crystal & space group & system & theory & remark & result \\
\hline
CoCu5Al & I4mm & - & DFT-PBEsol & - & magnetization M 0.23 μB per atom \\
cubic Fe3O4 & - & bromine replacing oxygen (Br(O)), 1 out of 16 & DFT-HSE06 & - & D(E) averaged from about 0.4 eV below to about 0.4 eV above EF 0.107 states/eV per atom; near-EF spin polarization -100 %; net μ_spin per cell 55 μB; highest spin magnetic moment among all atomic sites 4.156 μB \\
indium cobalt titanium sulfide InCoTiS3 & P2_1/m & neutral interstitial sulfur (S(i)), 36-atom host supercell & DFT-HSE06 & doubtful: the average over energy may be far from the value at the Fermi level itself, and can even change the other way & D(E) averaged from about 0.4 eV below to about 0.4 eV above EF 0.064 states/eV per atom; near-EF spin polarization -52.48 % \\
Ba3As2P & P-62m & neutral Ba vacancy (site 1 of 2), 36-atom cell & rev-vdW-DF2 & doubtful: the moment doesn't fit the electron count, so bands are partly filled on this k-mesh & calculated electronic gap between occupied and empty levels 0.000 eV \\